Formula; Space group; System; Functional; Remark; Result
GeSi2O6; C2; -; DFT (r2SCAN); -; static relative permittivity 5
Hf2NbN3; P-3m1; -; DFT (r2SCAN); -; net magnetic moment μ 0.0 Bohr magnetons per atom
Y3Au2; P4/mbm; -; r2SCAN, for the best-conducting or the mean polarisation; -; ħω_p of the lowest plasmon (most conductive polarisation or polarisation average) 11.85 eV
LiCuSb; R-3m; -; DFT (r2SCAN); -; net magnetic moment μ 0.0 Bohr magnetons per atom
RbLiPb2Te3; R3m; -; DFT (r2SCAN); without LO-TO splitting; highest-frequency Γ mode without LO–TO splitting 329 cm^-1
Y2SiCl2; P63mc; -; hybrid DFT (HSE06); -; calculated smallest valence-to-conduction band separation at the same k-point 0.88 eV
LuThO3Br; P4/nmm; -; optB86b-vdW; -; net magnetic moment μ 0.0 Bohr magnetons per atom
Th2O3S; P4/nmm; temperature: 300; Boltzmann equation in PET-MAD, on a structure that the potential relaxed and DFT didn't; -; "proportion of lattice thermal conductivity due to interband phonon tunnelling at 300 K (Boltzmann transport, machine-learned interatomic potential) 5 %; four-phonon scattering fraction for heat-carrying phonons at 300 K (BTE, MLIP) 3 %; phonon MFP at 50% of cumulative κ_L at 300 K from the Boltzmann transport equation with an MLIP 20.3 nm"